compound; case; method; remark; result
elementary step MoOBr4* + * → MoOBr3* + Br* on Mo5Si3(110) with Si termination; -; RPBE//rev-vdW-DF2; this method puts whole depositions too far uphill; reaction energy E_rxn, non-interacting separate adsorbates -1.22 eV
elementary step CH3C(CH)OH* + * → CH3C(CH)O* + H* on Ir(100); -; optB88-vdW//rev-vdW-DF2; not checked against measurements; reaction energy E_rxn, non-interacting separate adsorbates -0.67 eV
reaction Cu(C2H5)* + H* → Cu* + C2H6* on Al/Cu-terminated θ-CuAl2(101); -; optB88-vdW//rev-vdW-DF2; this method puts whole depositions too far uphill; reaction energy E_rxn, non-interacting separate adsorbates -0.50 eV
the reaction Al(CH3)I2* → AlI2* + CH3* on Al-terminated D023-ZrAl3(110); -; r2SCAN+rVV10//rev-vdW-DF2; this method puts whole depositions too far uphill; reaction energy E_rxn, non-interacting separate adsorbates 0.03 eV
non-crystalline silicon oxycarbide containing 9 atom % C but no H (simulation cell Si42C10O64); reaction Si-C + H2S → Si-SH + H-C of one molecule with one Si-C bond, Si–C 1.89 Å, one bond taken as typical, target Si linked to 2 O and 2 C, outgoing C linked to 4 Si at 82°/112°/120° to the bond; r2SCAN on r2SCAN+rVV10 geometries; "the same calculation in r2SCAN+rVV10 missed its lab check on reaction energies; the glass is a bond-switching model"; overall reaction energy from the free gas molecule and guest-free glass to the product (negative if downhill) 1.82 eV
dissociation of adsorbed Si2H6 into adsorbed SiH3SiH2 and H on I-precovered Mo(321) (6.3 I atoms per nm²); 1.11 nm² of surface per periodic cell; RPBE//rev-vdW-DF2; "not checked against measurements; the layer rearranges into a higher form than its reference, and a lower one may exist; an adsorbate has partly split; an adsorbed state may be short-lived; it may split as it lands"; reaction energy E_rxn, non-interacting separate adsorbates -0.80 eV
reaction Ni(iPr-dad)2* → Ni(CH3CH(CH3)NCHCHNC(CH3)CH3)(iPr-dad)* + H* on Ni/Si-terminated NiSi(010) (axes b < a < c); iPr-dad: 1,4-diisopropyl-1,4-diazabutadiene; optB88-vdW//rev-vdW-DF2; this method puts whole depositions too far uphill; reaction energy E_rxn, non-interacting separate adsorbates -0.79 eV
Ru(10-10) with a terrace F coverage of 1.1 nm⁻²; etch step *RuO + *F → RuOF(g) (the Ru is an adatom, and takes F from the terrace), simulation cell with a 0.92 nm² cross-section parallel to the surface; RPBE//r2SCAN+rVV10; "not checked against measurements; its electronic state is in doubt; r2SCAN+rVV10's magnetism here may be an artefact; the open-shell product is less sure"; "E_rxn to the isolated products 4.69 eV; negative of the adsorption energy of the gaseous product in its most stable adsorbed form found 5.01 eV"
reaction AlH(CH3)2* → AlH(CH3)* + CH3* on the Al/Ni termination of NiAl(110) precovered by CH3 at 5.3 per nm²; 0.94 nm² of surface per periodic cell; optB88-vdW//rev-vdW-DF2; this method puts whole depositions too far uphill; reaction energy E_rxn, non-interacting separate adsorbates 0.42 eV
low-density amorphous form of SiO2; reaction Si-O + NH3 → Si-NH2 + H-O of one molecule with one Si-O bond, representative scissile bond of 1.63 Å, attacked Si center 4-fold coordinated by O, departing O 2-fold by Si with a bond angle of 127°; PBE0-D3(BJ) on r2SCAN+rVV10 geometries; "the same calculation in r2SCAN+rVV10 missed its lab check on reaction energies; the glass is a bond-switching model"; overall reaction energy from the free gas molecule and guest-free glass to the product (negative if downhill) 0.71 eV
reaction NiH(tmeda)Cl* → Ni(tmeda)Cl* + H* on Ni(111); tmeda: tetramethylethylenediamine; RPBE//rev-vdW-DF2; this method puts whole depositions too far uphill; reaction energy E_rxn, non-interacting separate adsorbates -0.04 eV
otherwise H-covered cubic SiC(001)-2×1 (3C polytype); reaction H(g) + SiH3* → SiH2* + H2(g) (abstraction by a radical) at a surface Si atom, H* on an Si next to the site, 1.52 nm² cell; ωB97M-V//r2SCAN+rVV10; not checked against measurements; "reaction energy ΔE, separated reactants → separated products -0.67 eV; energy change from separated reactants to products still adsorbed on the surface -0.70 eV; product desorption energy 0.03 eV"
the reaction SiH3CH3* → SiH2CH3* + H* on Si-terminated tetragonal WSi2(112) precovered with 12.9 O per nm²; 1.24 nm² cell; RPBE//rev-vdW-DF2; "not checked against measurements; the surface itself rearranges; may include a further rebuilding of the surface"; reaction energy E_rxn, non-interacting separate adsorbates 0.08 eV
borophosphosilicate glass with three B and two P to 14 Si (modelled as Si28B6P4O75); reaction B-O + HBr → B-Br + H-O of one molecule with one B-O bond, at one 1.38 Å bond picked for a low transition state, with the attacked B bonded to 3 O, and the leaving O to 1 B and 1 Si at an angle of 127° to the bond; r2SCAN on r2SCAN+rVV10 geometries; "the same calculation in r2SCAN+rVV10 missed its lab check on reaction energies; the glass is a bond-switching model"; overall reaction energy from the free gas molecule and guest-free glass to the product (negative if downhill) 0.36 eV
non-crystalline Y2O3; reaction Y-O + HBr → Y-Br + H-O of one molecule with one Y-O bond, one Y–O bond (2.2 Å, chosen for a low saddle-point energy), Y under attack 6-fold coordinated by O, leaving O 4-fold by Y at 92°, 113° and 136° to the bond; r2SCAN+rVV10; "this method missed its lab check on reaction energies; a learned potential made the glass; other bonds change too; the search is unsure in glasses with a metal; the molecule falls apart with no barrier; includes a lasting rearrangement of the glass"; overall reaction energy from the free gas molecule and guest-free glass to the product (negative if downhill) -1.37 eV
clean platinum (111) surface; "reaction C5H5* + H* → CpH (ligand's removal by adsorbed hydrogen; following CpH → C5H5* + H*), cell cross-section 1.07 nm² parallel to the surface"; RPBE//r2SCAN+rVV10; "not checked against measurements; its electronic state is in doubt"; "energy of reaction to the separated products 0.66 eV; energy change of reaction up to the adsorbed products -0.06 eV; product desorption energy 0.73 eV"
non-crystalline Nb2O5; reaction Nb-O + H2S → Nb-SH + H-O of one molecule with one Nb-O bond, one bond selected for low ETS, r = 3.39 Å, CN(attacked Nb) = 5 O, CN(leaving O) = 2 Nb, θ(Nb–O–Nb) = 113° and 134° relative to the bond; r2SCAN+rVV10; "this method missed its lab check on reaction energies; a learned potential made the glass; other bonds change too; the search is unsure in glasses with a metal; the attacked bond doesn't fully break; counted from a lower form of the glass"; overall reaction energy from the free gas molecule and guest-free glass to the product (negative if downhill) -0.62 eV
(01-12) surface of α-AlF3 at its pentacoordinate site; "ligand transfer F* + TiCl4 → Cl* + TiFCl3, which hands Cl to a top Al atom (originally bonded to 5 F; already with 1 Cl in place of as many F), simulation cell with a 1.92 nm² cross-section parallel to the surface"; rev-vdW-DF2//r2SCAN+rVV10; "not checked against measurements; other bonds change too; the ligand ends on another atom"; overall reaction energy, separated reactants to separated products 0.13 eV
the reaction CH3CH(CH3)NCCH3* → CH3C(CH3)NCCH3* + H* on Al-terminated Ni2Al3(10-11); -; optB88-vdW//rev-vdW-DF2; not checked against measurements; reaction energy E_rxn, non-interacting separate adsorbates 0.35 eV
the reaction TiCp2* → Ti(Cp)* + (Cp)* on Si/Ti-terminated Ti5Si3(0001); -; optB88-vdW//rev-vdW-DF2; "this method puts whole depositions too far uphill; the program warned about an electronic state"; reaction energy E_rxn, non-interacting separate adsorbates -0.25 eV
reaction Hf(CH3OH)(MeCp)2N* → Hf(MeCp)2N* + CH3OH* on Hf/N-terminated HfN(100); -; optB88-vdW//rev-vdW-DF2; "this method puts whole depositions too far uphill; an adsorbate's ring lies on the surface, and has nearly left its metal"; reaction energy E_rxn, non-interacting separate adsorbates -0.42 eV
reaction CH3* → CH2* + H* on Al-terminated γ-TiAl(110) precovered with 10.2 CH3 per nm²; 1.37 nm² of surface per periodic cell; r2SCAN+rVV10//rev-vdW-DF2; "not checked against measurements; the surface itself rearranges; the layer rearranges into a lower form than its reference; the layer has a lower arrangement that the search missed; may include a further rebuilding of the surface; the slab's lower magnetic state isn't used"; reaction energy E_rxn, non-interacting separate adsorbates -1.26 eV
the reaction CCCC* → CCC* + C* on Al/Co-terminated CoAl(110); -; rev-vdW-DF2; "not checked against measurements; the program warned about an electronic state"; reaction energy E_rxn, non-interacting separate adsorbates -0.02 eV
decomposition of surface-bound H2O to surface-bound OH and H on Rh(111) with 3.0 coadsorbed PF3 per nm²; 1.01 nm² of surface per periodic cell; rev-vdW-DF2; not checked against measurements; reaction energy E_rxn, non-interacting separate adsorbates 0.05 eV